Calculated properties

ZnMg2O3 (Immm), neutral Zn-site vacancy, biaxial ε_∥ = +1.5% in (001) ({110} in cubic indices), 30 atoms/cell, μ_i from the pure elements / DFT (PBEsol) / E_f 4.88 eV
TiO, (10-11) film, about 7 Å thick / HSE03 (remark: doubtful: this k-mesh is coarse for a metal) / workfunction 3.41 eV
CaBa3F4Cl4 (I4mm) / r2SCAN+D4 / computed widest DOS gap near the Fermi level E_F 5.901 eV / computed E_LUMO − E_HOMO 5.901 eV
lithium tetrachlorozincate (I41/amd), substitutional Te impurity at the Cl site, 1 of 16 replaced / SevenNet-l3i5 (machine-learned potential) / energy of substitution 3.03 eV